Calculated properties

HSE06 hybrid DFT predicts that the Zn_Y defect in cubic O3Y2 (charge -2, spin 1/2, on the Y site with 6 O at a mean 2.28 Å, about C1 symmetry, nucleus: Y with 6 O at 2.25 to 2.35 Å, 3.17 Å from the atom with the most spin) (remark: this charge is never the stable one; the isotropic part lacks core polarization) has a ⁸⁹Y hyperfine A-tensor eigenvalue of smallest magnitude of -18.5 MHz, an intermediate-magnitude principal value of the ⁸⁹Y hyperfine tensor of -19.0 MHz and a largest-magnitude principal value of the ⁸⁹Y hyperfine tensor of -25.6 MHz.